Calculated properties

1. ordered ZnSe0.5Te0.5 (space group P-4m2): PET-OMat-S (machine-learned potential) formation energy -0.6 eV per atom
2. SnPb4S5 (space group I4/mmm): LAK (remark: doubtful: it includes the strain energy of another functional's geometry) formation energy -0.6 eV per atom
3. Cd3SeTe2 (space group P3m1): DFT (r2SCAN) formation energy -0.6 eV per atom
4. SnHfO4 (space group Cmmm): DFT (r2SCAN) (remark: doubtful: it includes the strain energy of another functional's geometry) formation energy -2.9 eV per atom